Formula	System	Functional	Shortest bond from adsorbate O to surface Mo [Å]
tBuCOOH adsorbed on Mo(110), with half a layer of O in threefold hollows (2×1)	molecularly adsorbed at 0.89 per nm²	vdW-DF2	2.32